Simulation summary

Ti3Ru6AlGe2 (Immm) by r²SCAN → volume 14 Å³ per atom